{"formula": "Zn2PbGeP4", "sg": "#82", "xc": "PBE0", "energy of mixing from ZnGeP2 and ZnPbP2 in the I-42d structure [meV/atom]": 10.56}